First-principles data

We ran DFT-HSE06 on LiNbO3-type zinc metastannate (+1.5% biaxial strain in the (11-20) plane) and found that its conduction-band effective mass is 0.23 m₀.
When monoclinic CrPTe<sub>3</sub> in C2/m, no. 12 (-1% biaxial strain in the (001) plane) is calculated with rev-vdW-DF2, the longest center-to-vertex distance in the Cr coordination polyhedron is 2.707 angstrom and the strain perpendicular to the (001) plane is 0.928 %.
When trigonal ZrSn<sub>2</sub>S<sub>6</sub> in P-3m1, no. 164 (on the lattice of ZrSn2Se6) is calculated with HSE06+D3(BJ), the theoretical band gap E<sub>g</sub> is 2.0 eV.
When orthorhombic Sr<sub>2</sub>Fe<sub>3</sub>O<sub>3</sub>S<sub>2</sub> in Pbam, no. 55 is calculated with DFT-PBEsol, the unit cell dimension a is 7.180 angstrom, the lattice parameter b is 10.05 angstrom, the c-axis length is 3.922 angstrom, the calculated density is 5.341 g/cc and the average distance from each atom to its closest neighbor is 2.194 angstrom.
When rhombohedral Ca<sub>2</sub>OsBiO<sub>6</sub> in R-3, no. 148 is calculated with mBJ, the largest single-site spin moment (m<sub>max</sub>) is 2.391 μ_B and the median of the energy distribution of optical transitions is 6.126 eV.
We ran DFT-r2SCAN on trigonal CsScMnCl<sub>6</sub> in P312, no. 149 (remark: doubtful) and found that its conduction-band effective mass is 4.11 m₀.
When PbZn2O3 in Immm (at 2.5 GPa) is calculated with HSE06+BSE, the lowest direct exciton binding energy is 0.318 eV, the energy of the first bright exciton is 2.643 eV and the refractive index n at 589 nm with electron-hole interaction is 2.784.
We ran DFT-r2SCAN on monoclinic ordered LaAl<sub>0.75</sub>Ga<sub>0.25</sub> in C2/m, no. 12 and found that its average volume per atom is 26 Å³ per atom.
When rhombohedral CrAs<sub>2</sub>Se<sub>6</sub> in R3, no. 146 (+1.6% biaxial strain in the (0001) plane) is calculated with rev-vdW-DF2, the average volume per atom is 26 Å³ per atom.
We ran DFT-HSE06 on monoclinic SnPb<sub>2</sub>STe<sub>2</sub> in C2/m, no. 12 (C2/m order) and found that its calculated density is 7.301 g/cc, its average distance from each atom to its closest neighbor is 3.045 angstrom, its unit cell dimension a is 7.721 angstrom, its lattice parameter b is 13.32 angstrom, its c-axis length is 7.719 angstrom and its angle between the a and c axes of the conventional cell is 109.9 °.
We ran DFT-HSE06 on tetragonal CrRhPtPd in P4mm, no. 99 (+3% biaxial strain in the (100) plane, other dimensions held) and found that its electronic DOS in a window of about ±0.4 eV centered on the Fermi energy is 0.563 states/eV per atom and its largest single-site spin moment (m<sub>max</sub>) is 3.344 μ_B.
When monoclinic ZrTaSnTe<sub>6</sub> in Cm, no. 8 is calculated with DFT-HSE06, the electronic DOS in a window of about ±0.2 eV centered on the Fermi energy is 0.199 states/eV per atom.
When monoclinic VOF<sub>2</sub> (vanadyl difluoride) in C2/c, no. 15 is calculated with DFT-HSE06, the largest single-site spin moment (m<sub>max</sub>) is 1.047 μ_B.
We ran DFT-r2SCAN on orthorhombic ordered Sn<sub>0.25</sub>Ge<sub>0.5</sub>Si<sub>0.25</sub>O<sub>2</sub> in Cmmm, no. 65 and found that its conduction-band effective mass is 0.28 m₀.
We ran DFT-r2SCAN on monoclinic Na<sub>2</sub>ScTiO<sub>4</sub> in P2/m, no. 10 and found that its degree of spin polarisation around E<sub>F</sub> is 99.26 % and its largest single-site spin moment (m<sub>max</sub>) is 0.803 μ_B.
When rhombohedral CoPtCu<sub>5</sub> in R3m, no. 160 (+1.2% biaxial strain in the (0001) plane) is calculated with DFT-r2SCAN, the strain perpendicular to the (0001) plane is -0.857 %.
We ran DFT-PBEsol on hexagonal YZnGa in P6<sub>3</sub>/mmc, no. 194 and found that its electronic DOS in a window of about ±0.2 eV centered on the Fermi energy is 0.464 states/eV per atom.
When trigonal CaSn<sub>2</sub>Te<sub>3</sub> in P-3m1, no. 164 is calculated with BEEF-vdW, the elastic Debye temperature θ<sub>D</sub> is 209.7 K.
When perovskite cesium cadmium fluoride is calculated with PBEsol+D3(BJ), the energy at which optical absorption first reaches 10 per micrometre is 5.583 eV, the optical reflectivity at a wavelength of 589 nm is 6.487 %, the n(589 nm) is 1.683, the extinction coefficient at 589 nm is 0.000, the n(193 nm) is 2.016 and the extinction coefficient at 193 nm is 0.481.
We ran MACE-MPA-0 (machine-learned potential) on NbBAsO in P4/nmm and found that its average volume per atom is 13 Å³ per atom.
We ran DFT-r2SCAN on tetragonal Ba<sub>3</sub>Lu<sub>2</sub>Se<sub>6</sub> in I4/mmm, no. 139 and found that its average volume per atom is 33 Å³ per atom.
When orthorhombic Hf<sub>3</sub>AlN<sub>2</sub> in Immm, no. 71 is calculated with vdW-DF-cx, the average volume per atom is 15 Å³ per atom.
We ran DFT-HSE06 on rhombohedral LiFeSn<sub>2</sub>O<sub>6</sub> in R3, no. 146 (spins 120° spiral) and found that its theoretical band gap E<sub>g</sub> is 3.6 eV.
When tetragonal Nb<sub>3</sub>MoRu<sub>2</sub> in P4/mmm, no. 123 (-1.5% uniaxial strain along [001]) is calculated with PET-OMAD-S (machine-learned potential), the energy difference ΔE with respect to the unstrained lattice is 3.033 meV atom⁻¹ and the uniaxial stress (+ tensile, − compressive) is -4.148 GPa.
When monoclinic Bi<sub>2</sub>WO<sub>6</sub> (BWO) in C2/m, no. 12 is calculated with DFT-PBEsol (remark: doubtful), the conduction-band effective mass is 2.22 m₀.
We ran RS-DDH on triclinic ordered Hf<sub>0.5</sub>Ti<sub>0.5</sub>MoO<sub>5</sub> in P-1, no. 2 (+2.4% uniaxial strain along [001], other dimensions held) and found that its theoretical direct gap E<sub>g</sub>,dir is 4.284 eV.
We ran DFT (LDA) on rhombohedral CrTi<sub>5</sub>ZrN<sub>7</sub> in R3m, no. 160 and found that its total magnetic moment per atom is 0.1 μB per atom.
We ran DFT-PBEsol on tetragonal Co<sub>2</sub>AuSn in P4/mmm, no. 123 (+1% biaxial strain in the (100) plane) (remark: without LO-TO splitting) and found that its highest-frequency Γ mode without LO–TO splitting is 233 cm⁻¹.
We ran DFT-HSE06 on rhombohedral Ta<sub>3</sub>MoC<sub>4</sub> in R-3m, no. 166 and found that its average volume per atom is 11 Å³ per atom.
When monoclinic Al<sub>4</sub>NP<sub>2</sub>Sb in Pm, no. 6 (on the lattice of Ga4NP2Sb) is calculated with DFT-r2SCAN, the average distance from each atom to its closest neighbor is 2.193 angstrom and the average distance from the Al site to its first coordination shell is 2.221 angstrom.
When tetragonal CaPtFeGe<sub>2</sub> in I-4m2, no. 119 (on the lattice of CaCuFeGe2) is calculated with TASK, the electronic DOS in a window of about ±0.2 eV centered on the Fermi energy is 0.356 states/eV per atom.
When HgMn6Te7 in I-4m2 is calculated with DFT-r2SCAN, the total magnetic moment per atom is 2.1 μB per atom.